With DFT (r2SCAN), we obtain for Na2TeF6 in P-31m a shortest Te–F bond length of 2.09 Å and a shortest Na–F bond length of 2.28 Å.

Calculations on CuInTi4Se8 in R3m with DFT (r2SCAN) yield a shortest Cu–Se bond length of 2.37 Å, a shortest Ti–Se bond length of 2.51 Å and a shortest In–Se bond length of 2.56 Å.

With r²SCAN+rVV10, we obtain for NaGeI3 in P2_1/m, No. 11 a shortest Ge–I bond length of 2.88 Å and a shortest Na–I bond length of 3.09 Å.

Calculations on Ti4Cu3BaO12 in Im-3, No. 204 with DFT (r2SCAN) yield a shortest Cu–O bond length of 1.98 Å, a shortest Ti–O bond length of 1.99 Å and a shortest Ba–O bond length of 2.69 Å.

Calculations on RuZr2 in P4/mmm, No. 123 with DFT (r2SCAN) yield a shortest Zr–Ru bond length of 2.83 Å and a first-neighbor distance r(Zr–Zr) of 3.14 Å.

With r²SCAN+rVV10, we obtain for RuCuCs2Cl6 in P-3m1, No. 164 a shortest Ru–Cl bond length of 2.39 Å, a shortest Cu–Cl bond length of 2.50 Å and a shortest Cs–Cl bond length of 3.57 Å.

With r²SCAN+rVV10, we obtain for S in C2, No. 5 a first-neighbor distance r(S–S) of 2.06 Å.

Calculations on Zn2CdNaF7 in Imma, No. 74 with DFT (r2SCAN) yield a shortest Zn–F bond length of 2.00 Å, a shortest Cd–F bond length of 2.19 Å and a shortest Na–F bond length of 2.27 Å.

Calculations on Ni9Cr2W in P4/mmm, No. 123 with DFT (r2SCAN) yield a shortest Cr–Ni bond length of 2.47 Å, a first-neighbor distance r(Ni–Ni) of 2.50 Å and a shortest W–Ni bond length of 2.50 Å.

With r²SCAN+rVV10, we obtain for Tl2AgCaCl5 in Cmc21 a shortest Ag–Cl bond length of 2.50 Å, a shortest Ca–Cl bond length of 2.73 Å and a shortest Tl–Cl bond length of 3.08 Å.

With DFT (r2SCAN), we obtain for Ga5RhSc2 in I4/mmm, No. 139 a first-neighbor distance r(Ga–Ga) of 2.83 Å, a shortest Sc–Ga bond length of 2.83 Å and a shortest Sc–Rh bond length of 2.83 Å.

Calculations on Cu3Ho3Sb4 in I-43d, No. 220 with DFT (r2SCAN) yield a shortest Cu–Sb bond length of 2.64 Å and a shortest Ho–Cu bond length of 2.91 Å.

Calculations on Na2SrHgSb2 in Pmc21 with r²SCAN+rVV10 yield a shortest Hg–Sb bond length of 2.89 Å, a shortest Na–Sb bond length of 3.07 Å and a shortest Sr–Sb bond length of 3.30 Å.

With DFT (r2SCAN), we obtain for Ni4MnY2P3 in P-4m2, No. 115 a shortest Ni–P bond length of 2.22 Å, a shortest Mn–Ni bond length of 2.35 Å and a shortest Y–P bond length of 2.92 Å.

With DFT (r2SCAN), we obtain for Co3Ge in P6_3/mmc, No. 194 a first-neighbor distance r(Co–Co) of 2.50 Å and a shortest Co–Ge bond length of 2.51 Å.

Calculations on Sn3Pd2Mg4 in C2/m, No. 12 with DFT (r2SCAN) yield a shortest Mg–Pd bond length of 2.76 Å and a shortest Pd–Sn bond length of 2.77 Å.

Calculations on tetragonal Heusler MnRh2Sb with DFT (r2SCAN) yield a shortest Rh–Mn bond length of 2.73 Å and a shortest Rh–Sb bond length of 2.73 Å.

With r²SCAN+U, we obtain for InMnF4 in P-1, No. 2 a shortest Mn–F bond length of 2.06 Å and a shortest In–F bond length of 2.14 Å.

Calculations on Ga3Ti10As3 in P-62m, No. 189 with DFT (r2SCAN) yield a shortest Ti–As bond length of 2.58 Å, a shortest Ti–Ga bond length of 2.58 Å and a first-neighbor distance r(Ti–Ti) of 2.59 Å.

Calculations on Na6Si2Se7 in C2/c, No. 15 with r²SCAN+rVV10 yield a shortest Si–Se bond length of 2.25 Å and a shortest Na–Se bond length of 2.81 Å.

With DFT (r2SCAN), we obtain for PdIr2V in Amm2, No. 38 a shortest V–Ir bond length of 2.64 Å and a first-neighbor distance r(Pd–Pd) of 2.67 Å.

With r²SCAN+rVV10, we obtain for Bi2NiSr in P4/nmm, No. 129 a shortest Ni–Bi bond length of 2.61 Å, a first-neighbor distance r(Bi–Bi) of 3.23 Å and a shortest Sr–Ni bond length of 3.40 Å.

Calculations on La6Sb3P2Te in C2/m with r²SCAN+rVV10 yield a shortest La–P bond length of 3.05 Å, a shortest La–Sb bond length of 3.15 Å and a shortest La–Te bond length of 3.22 Å.

Calculations on CO2Cl2 in C2/m, No. 12 with r²SCAN+rVV10 yield a shortest C–O bond length of 1.16 Å and a first-neighbor distance r(Cl–Cl) of 1.99 Å.